We ran r2SCAN on the C-P pair (C(Si)–P(Si)) in 4H-silicon carbide (4H polytype, charge -1, on the Si site with 4 C at 1.88 to 1.89 Å) (remark: such values missed their lab check) and found that its C 1s EB(defective) − EB(pristine) in the initial-state picture for an atom 3.6 Å from the defect centre is 0.22 eV, its initial-state contribution to the Si 2p XPS binding-energy shift from the pristine crystal, averaged over 2 atoms 3.7 Å from the defect centre is -0.60 eV, its C 1s EB(defective) − EB(pristine) in the initial-state picture for an atom 4.2 Å from the defect centre is -0.56 eV, its Si 2p EB(defective) − EB(pristine) in the initial-state picture for an atom 4.2 Å from the defect centre is -0.57 eV and its C 1s EB(defective) − EB(pristine) in the initial-state picture for an atom 4.7 Å from the defect centre is -0.56 eV.